DFT results

- Cs2SnGe3O9 (space group P63/m), at 300 K: r2SCAN meta-GGA lattice thermal conductivity within one 100 nm grain (a) 1.3 W/(m K), lattice thermal conductivity within one 100 nm grain (b) 1.3 W/(m K), lattice thermal conductivity within one 100 nm grain (c) 1.9 W/(m K)